Computed values

* KYHgS3 (space group Cmcm): r2SCAN+rVV10 shifted to the HSE06 gap n_∞ 2.30, ion-clamped dielectric constant 5.29, refractive index at 589 nm 2.43, Δn (long-wavelength limit) 0.196, birefringence Δn at 589 nm 0.235, Abbe number 12
* PdAg4Au4 (space group I4/mmm): r²SCAN bulk modulus B 134 GPa